Computed values

baddeleyite-type hafnium dioxide, B at an interstitial site, C1 geometry, q = +3; RPBE at r2SCAN's lattice (remark: the structure may be metastable in r2SCAN); mean distance from B to 2 O neighbours (for the defect's B): 1.454 Å
quartz (silicon(IV) oxide) (P3221), pair made of B replacing Si and Li at an interstitial site, q = 0, point group C1, approximately C2; RPBE at r2SCAN's lattice; mean distance from B to 2 O neighbours (for the defect's B): 1.449 Å